First-principles data

Crystal, Space group, System, Theory, Remark, Result
rearranged form of bare β-Si3N4(0001), -, "one impact of a neutral 50 eV Ar atom, incident along the normal, aimed at a point 0.1 Å from the middle of the widest gap between the top atoms, on a line that passes 0.24 Å from N 1.7 Å below the top and 1.54 Å from Si 1.9 Å below the top, slab at 0 K", r2SCAN molecular dynamics, "one trajectory, not a mean", minimum over time of the distance from the projectile to the nearest N atom 1.45 Å; minimum over time of the distance from the projectile to the nearest Si atom 1.75 Å; largest kinetic energy acquired by a recoiling Si atom of the target 5.18 eV; largest kinetic energy acquired by a recoiling N atom of the target 15.02 eV
interstitial O near the a-HfO₂/a-InGaZnO₄ interface, -, "3.8 Å into the amorphous HfO2 from interface 1, bonded to 3 Hf at charge +2, bonded to 1 Ga + 2 Hf + 1 In at charge -2, Fermi level at the VBM of amorphous InGaZnO4, against O2 molecules", hybrid DFT (HSE06), one site in one model; the defect moves or rebonds away from this site; not converged with the cell's size; not checked against measurements, formation energy for a defect charge of +2 -2.53 eV
aqueous-phase scission of the germanium–oxygen bond in GeH(SiH₃)₂-OH (a molecular model for SiGe) by H₂O₂ (whose oxygen–oxygen bond stays intact), -, "explicit solvation by 3 extra waters, 1 molar etchant, direct channel, not via an adduct", PBE0-D3(BJ)/SMD//B3LYP-D4, this method missed its lab check; the change with temperature is unreliable, log10 of the Eyring rate constant per bond (s⁻¹) at 80 °C and 1 M etchant -0.8
"fluorinated monoclinic HfO2(-111), with 18.3 F per nm²", -, "C atom (bonded to H and 2 C; one of 3 alike) of intact adsorbed MgCp2, coverage 0.76 per nm²", PBEsol ΔSCF on r2SCAN+rVV10 geometries, "not checked against measurements; the surface is metastable, as it has a lower form; partly dissociated, with a bond stretched by over 18%; a bond of the surface opens; less sure, as electrons probably drifted into a level that the hole pulls down", "C 1s binding energy shift relative to C bonded to H, 2 C and Mg in gas-phase MgCp2 0.90 eV"
beta-Ga₂O₃, #12, "C_O-Ca_Ga complex, most stable configuration of each charge state", hybrid DFT (HSE06), the supercell may bias an open shell's anisotropy; not checked against measurements, "biaxial strain coefficient of the formation energy, (001) plane, tensile strain positive, charge state q = 0 -207 meV/%; ∂E_form/∂ε for [100] uniaxial loading with free lateral relaxation, tensile strain positive, charge 0 -13 meV/%"
"WOF* → WF* + O* on F-precovered, Si-terminated tetragonal WSi₂(112) (9.6 F/nm²)", -, lateral cell area: 1.24 nm², rev-vdW-DF2, "this method missed its lab check on clean surfaces' barriers; the surface itself rearranges; the layer rearranges into a higher form than its reference, and a lower one may exist; the barrier may be too high, as the path starts above the reactants' lowest state; may include a further rebuilding of the surface", transition-state energy relative to the adsorbed reactant 1.69 eV
(101)-oriented alpha-cristobalite SiO₂ with 4.9 Q3 Si-OH surface sites per nm², -, "band of the torsion of OH bonded to Si (one mode per cell) at the reacting site after the step B-O-H* + HfCl4 → B-O-HfCl3* + HCl (earlier: BCl3 binds at O-H and loses Cl as HCl, then H2O replaces the grafted group's Cl with OH, releasing HCl (twice)), A_cell = 1.6 nm²", rev-vdW-DF2, not checked against measurements; the product may have lower forms, "integrated IR absorption intensity per cell, polarised along the surface normal 25 km/mol"
LaAlO₃ glass, -, "reaction Al-O + H2S → Al-SH + H-O of one molecule with one Al-O bond, for one 1.78 Å bond taken as typical, with O (coordinated to 2 Al and 2 La, at 95°, 100° and 135° to the bond) displaced from the attacked Al (4-fold coordinated by O)", PBE0-D3(BJ) on r2SCAN+rVV10 geometries, a learned potential made the glass; the molecule falls apart with no barrier, calculated zone-centre energy gap of the cell at the product geometry 5.29 eV